Calculated properties

At the PBEsol on HSE06 geometries level, Ca on Ga's site next to Mn on Ga's site in wurtzite GaN (P63mc) (charge +1, spin 1, about Cs symmetry, nucleus: Ga with 4 N at 1.93 to 2.07 Å, 3.17 Å from the atom with the most spin) shows a ⁶⁹Ga nuclear quadrupole coupling eQV_zz/h of 28.3 MHz and a Voronoi spin population of the atom of 0.009 electrons.
According to DD-PBE0 on HSE06 geometries, vanadium (V, which isn't a vacancy) on Ga's site in beta-Ga2O3 (C2/m) (charge 0, spin 1, on the Ga site with 6 O at a mean 2.00 Å, about Cs symmetry, nucleus: Ga with 4 O at 1.83 to 1.86 Å, 3.43 Å from the atom with the most spin, mean of 2 alike) has a ⁶⁹Ga nuclear quadrupole coupling eQV_zz/h of 15.1 MHz and a Voronoi spin population of the atom of 0.001 electrons.